Computed values

According to r2SCAN+SOC, Pt substituting for Ag (6-fold site) in YAg5 in F-43m (1 in 20) has a density of states N(E) averaged over approximately EF ± 0.4 eV of 0.459 states/eV per atom. According to r2SCAN meta-GGA, Mn_Hf (13-fold site) in Hf5Te4 in No. 87 (site fraction 1/15) has a density of states N(E) averaged over approximately EF ± 0.4 eV of 0.574 states/eV per atom, a spin polarisation near the Fermi level of 3.24 %, a net magnetic moment of the simulation cell (spin only) of 2.981 Bohr magnetons and a max. atomic spin moment ms of 4.078 Bohr magnetons. According to r2SCAN meta-GGA, neutral V_In in CInZr3 in No. 221 (40-atom host supercell) has a density of states N(E) averaged over approximately EF ± 0.4 eV of 0.552 states/eV per atom. According to HSE06 hybrid DFT, Cr2GaSe4 in No. 227 has a density of states N(E) averaged over approximately EF ± 0.4 eV of 0.254 states/eV per atom, a spin polarisation near the Fermi level of 55.87 % and a max. atomic spin moment ms of 3.326 Bohr magnetons. At the SOGGA level, Ag_Au in AuCu4Sn3 in No. 25 (site fraction 1/4) shows a density of states N(E) averaged over approximately EF ± 0.4 eV of 0.408 states/eV per atom. At the SOGGA level, Co4FePt5 in No. 47 shows a density of states N(E) averaged over approximately EF ± 0.4 eV of 1.124 states/eV per atom, a spin polarisation near the Fermi level of -57.47 % and a max. atomic spin moment ms of 2.990 Bohr magnetons. According to r2SCAN meta-GGA, neutral Mn_V (site 1 of 2) in Mn2O8V3 in No. 12 (26-atom host supercell) (remark: doubtful: the average over energy may be far from the value at the Fermi level itself, and can even change the other way) has a density of states N(E) averaged over approximately EF ± 0.4 eV of 0.247 states/eV per atom. According to DFT (PBEsol), W_Al (6-fold site) in delta-Al3Pd2 (3.7% W-doped) has a density of states N(E) averaged over approximately EF ± 0.4 eV of 0.319 states/eV per atom. According to r2SCAN+D3(BJ), a neutral Sb vacancy in BaZnBiSb in C2/m (32-atom cell) has a density of states N(E) averaged over approximately EF ± 0.4 eV of 0.238 states/eV per atom. According to DFT (PBEsol), a neutral P interstitial in tetragonal GeP in I4mm (32-atom cell) has a density of states N(E) averaged over approximately EF ± 0.4 eV of 0.269 states/eV per atom. At the HSEsol level, Pt_Pd (site 2 of 2) in TiAl3-type Pd3Ta (site fraction 1/27) shows a density of states N(E) averaged over approximately EF ± 0.4 eV of 0.269 states/eV per atom. At the r2SCAN+rVV10 level, BCu2Rh4Sc2 in No. 139 shows a density of states N(E) averaged over approximately EF ± 0.4 eV of 0.334 states/eV per atom. According to r2SCAN meta-GGA, Cr substituting for Hf in rock-salt HfC in Fm-3m (1 in 16) has a density of states N(E) averaged over approximately EF ± 0.4 eV of 0.191 states/eV per atom, a spin polarisation near the Fermi level of 34.67 % and a max. atomic spin moment ms of 2.420 Bohr magnetons. At the mBEEF level, Ti3AlC2 in P63/mmc shows a density of states N(E) averaged over approximately EF ± 0.4 eV of 0.298 states/eV per atom. According to DFT (PBEsol), Rh5Sn3 in No. 65 has a density of states N(E) averaged over approximately EF ± 0.4 eV of 0.542 states/eV per atom. At the TM level, CoGaZr4 in No. 97 shows a density of states N(E) averaged over approximately EF ± 0.4 eV of 1.220 states/eV per atom.